At the r2SCAN with spin–orbit coupling level, positive charge carriers (holes) in half-Heusler ThPtSn (remark: The undoped crystal's own electrons and holes change the coefficient by 10 μV/K or more up to 10¹⁸ per cm³ at 600 K and up to 10¹⁹ at 900 K, and the second set's often at heavier doping and lower temperature too. Those values hang on the gap, and on giving electrons and holes the same relaxation time. HSE06 gives these bands a gap of 0.95 eV) shows a Seebeck coefficient at 600 K (doping 1e+18 per cm³) of 627 μV/K, a Seebeck coefficient at 600 K (doping 1e+19 per cm³) of 469 μV/K, a Seebeck coefficient at 600 K (doping 1e+20 per cm³) of 276 μV/K and a Seebeck coefficient at 600 K (doping 1e+21 per cm³) of 107 μV/K.
According to r2SCAN+rVV10, half-Heusler LiMgBi has a highest phonon frequency of 339 cm-1, a highest longitudinal phonon frequency at gamma of 279 cm-1, a mean phonon frequency of 179 cm-1, a Debye temperature of the mean phonon frequency of 343 K, a widest phonon gap of 91 cm-1 and a zero point energy of 33.3 meV/atom.